Crystal, Space group, Case, Theory, Electron work function [eV]
(101)-oriented tetragonal Zr4RuRh surface, P4/mmm, 6.2 Å thick, HSE06, 2.94